Calculations on tetragonal perovskite bismuth cobaltite with r²SCAN+U yield an E_hull of 42 meV atom⁻¹, a density of 7.95 g/cm^3 and a SOC-corrected formation energy of -1.179 eV atom⁻¹. With r2SCAN meta-GGA, we obtain for SnPdSc in P-62m, hexagonal an imaginary dielectric function ε2 (interband only) at 0.5 eV of 35, an imaginary dielectric function ε2 (interband only) at 0.75 eV of 25, an imaginary dielectric function ε2 (interband only) at 1 eV of 17, an imaginary dielectric function ε2 (interband only) at 1.25 eV of 18, an imaginary dielectric function ε2 (interband only) at 1.5 eV of 17 and an imaginary dielectric function ε2 (interband only) at 2 eV of 17. Calculations on RbCrMo2O8 in P-3 with r²SCAN+U yield a total magnetic moment per atom of 0.2 Bohr magnetons per atom. With r2SCAN meta-GGA, we obtain for InAgMg14 in P4/mmm, tetragonal an average Bader volume of Mg of 17.2 Å^3, an average Bader volume of Ag of 53.7 Å^3 and an average Bader volume of In of 55.2 Å^3. Calculations on SnSc4C2Te in P-6m2, hexagonal with r2SCAN meta-GGA yield a cell volume per atom of 18 A^3/atom. With r2SCAN meta-GGA, we obtain for CaLaCo4B4 in P4/mmm a cell volume per atom of 13 A^3/atom. With HSE06 hybrid DFT, we obtain for V4O5F7 in P1, triclinic a theoretical energy band gap of 2.6 eV. With r²SCAN+SOC, we obtain for PtCa2O4 in Pbam, orthorhombic a valence-band spin splitting of 0.00 meV, a valence-band spin-splitting strength αv of 0.00 eV Å, a spin splitting ΔCB of 0.00 meV and a CB spin-splitting coefficient α of 0.00 eV Å. With r2SCAN meta-GGA, we obtain for Sr2MgIr3As4 in P-4m2 a hyperbolic bandwidth of 0.00 eV and a mean interband ε″ (800–2500 nm) of 29. Calculations on rubidium tetrafluoroborate in Pnma, orthorhombic with r²SCAN+SOC yield a valence-band spin splitting of 0.00 meV, a valence-band spin-splitting strength αv of 0.00 eV Å, a spin splitting ΔCB of 0.00 meV and a CB spin-splitting coefficient α of 0.00 eV Å. With r2SCAN meta-GGA, we obtain for LaFeC2 in P41 a cell volume per atom of 14 A^3/atom. With r2SCAN meta-GGA, we obtain for ScCuAuIn in F-43m a reflectance at a wavelength of 450 nm of 44 %, a reflectance at a wavelength of 550 nm of 51 %, a reflectance at a wavelength of 633 nm of 60 % and a reflectance at a wavelength of 650 nm of 62 %.